Simulation summary

Compound, Space group, Case, Theory, Result
trigonal WTaS2Se2, P3m1, "(0001) biaxial strain, ε = +1%", HSEsol, density of states within about 0.2 eV of the Fermi level 0.356 states/eV per atom
D019 InSc3, -, -, PBEsol+SOC, density of states within about 0.2 eV of the Fermi level 1.947 states/eV per atom
tetragonal ScCaSb, I4/mmm, -, PBEsol, density of states within about 0.2 eV of the Fermi level 1.193 states/eV per atom; shear modulus (Hill average) 30.23 GPa; Young's modulus (Hill average) 76.10 GPa; elastic constant C11 87.25 GPa; elastic constant C12 31.47 GPa; elastic constant C13 33.39 GPa
tetragonal Sn2Au2Ba, I4/mmm, same cell size and shape as BaAu2Ga2, WC, density of states within about 0.2 eV of the Fermi level 0.400 states/eV per atom